Simulation summary

crystal	method	heat of reaction at 298 K (ΔH) [eV]
reaction Mo(N(CH3)2)4(g) + 20/3 O3(g) → Mo(s) + 8 CO2(g) + 12 H2(g) + 4 NO(g)	CCSD(T) with measured sublimation enthalpies	-40.28